Calculated properties

Compound & Space group & System & Method & Remark & Substitution energy [eV] \\
\hline
tetragonal lead diselenide & I4/mcm, no. 140 & Lu on the Pb site (Lu$_\text{Pb}$), 1/8 substitution & DFT (r2SCAN) & doubtful & -2.7 \\
tetragonal AgCuHgSiS$_4$ & I$\bar{4}$, no. 82 & Sb on the S site (Sb$_\text{S}$), 1/16 substitution & PET-OMat-S+D3(BJ) (machine-learned potential) & - & 1.9 \\